Calculated properties

r2SCAN+rVV10 predicts that one Cs atom on free-standing graphene with a divacancy whose 4 rim atoms each carry one H (at the transition state for passing through) (remark: the spin state depends on the k-mesh) has a Hirshfeld spin moment of Cs of 0.05 μ_B and a net spin moment of 1 μ_B.